First-principles data

r²SCAN-D4//PBE0-D3(BJ) run on the gas-phase reaction Cr(hfac)3 + H2O → Cr(OH)(hfac)2 + Hhfac, hfac: hexafluoroacetylacetonato (remark: not checked against measurements; the saddle lies below the separated products; the barrier from the reactants' complex may be much higher) finished: activation enthalpy at 298 K (one step, from separated reactants) = 98.4 kJ/mol
ωB97M-V//ωB97X-D3(BJ) run on gas-phase ligand exchange Rh(acac)3 + AlH3 → RhH(acac)2 + AlH2(acac), acac: acetylacetonate (remark: not checked against measurements) finished: activation enthalpy at 298 K (from separated reactants, singlet path) = 34.2 kJ/mol
ωB97M-V//PBE0-D3(BJ) run on the gas-phase reaction AsH2(NiPr2) → AsH + HNiPr2 (remark: not checked against measurements; the products need a change of spin) finished: activation enthalpy at 298 K (one step) = 173.4 kJ/mol, Gibbs energy of activation at 298 K and 1 bar (one step) = 174 kJ/mol, Gibbs energy of activation at 500 K and 1 bar (one step) = 174 kJ/mol, Gibbs energy of activation at 700 K and 1 bar (one step) = 175 kJ/mol
r²SCAN-D4//ωB97X-D3(BJ) (ωB97X-V for some structures) run on gas-phase protolysis Ru(C2H5)Cp(CO)2 + HCOOH → Ru(C2H5)(HCOO)(CO)2 + CpH (remark: the same calculation in ωB97M-V missed its lab check on activation energies) finished: activation enthalpy at 298 K (from separated reactants, singlet path) = 94.9 kJ/mol
ωB97M(2)//PBE0-D3(BJ) run on the gas-phase reaction Sn(NMe2)2 → SnH(NMe2) + MeN=CH2 (remark: not checked against measurements) finished: activation enthalpy at 298 K (one step) = 145.2 kJ/mol
r²SCAN-D4//ωB97X-D3(BJ) run on the gas-phase reaction Al(CH3)3 + SiF(OSiH3)3 → Al(CH3)2F + Si(CH3)(OSiH3)3, second reactant: a molecular model of a fluoride; surface modeled: silica (remark: not checked against measurements) finished: activation enthalpy at 298 K (from separated reactants, singlet path) = 33.7 kJ/mol
PW6B95-D3(BJ)//ωB97X-D3(BJ) run on gas-phase reaction MoO2Br2 + SiH3OH → MoO(OSiH3)(OH)Br2, second reactant: a molecular model of a lone silanol, in its smallest model; surface modeled: silica (remark: not checked against measurements) finished: activation enthalpy at 298 K (from separated reactants, singlet path) = 60.2 kJ/mol
PW6B95-D3(BJ)//ωB97X-D3(BJ) run on gas-phase formation of SiCl(CH3)3 and Al(CH3)Cl2 from Si(CH3)4 and AlCl3 via ligand exchange (remark: not checked against measurements) finished: activation enthalpy at 298 K (from separated reactants, singlet path) = 92.9 kJ/mol
ωB97M-V//ωB97X-D3(BJ) run on the gas-phase abstraction GaF3 + CH3 → GaF2 + CH3F (remark: this method missed its lab check on activation energies) finished: activation enthalpy at 298 K (from separated reactants, doublet path) = 114.3 kJ/mol
CCSD(T)//ωB97X-D3(BJ) run on the gas-phase protolysis MoOCl4 + CH3OH → MoO(CH3O)Cl3 + HCl (remark: the same calculation in ωB97M-V missed its lab check on activation energies; its basis overbinds saddles with such heavy atoms, so the barrier is probably too low) finished: activation enthalpy at 298 K (from separated reactants, singlet path) = 1.6 kJ/mol
PW6B95-D3(BJ)//ωB97X-D3(BJ) run on gas-phase formation of Ir(C2H5)(CO)3 and Zn(C2H5)Cl from IrCl(CO)3 and Zn(C2H5)2 via ligand exchange (remark: not checked against measurements) finished: activation enthalpy at 298 K (from separated reactants, singlet path) = -16.7 kJ/mol
PBE0-D3(BJ)//ωB97X-D3(BJ) run on gas-phase ligand exchange MoH2Cp2 + BCl3 → MoHCp2Cl + BHCl2 (remark: not checked against measurements) finished: activation enthalpy at 298 K (from separated reactants, singlet path) = 31.6 kJ/mol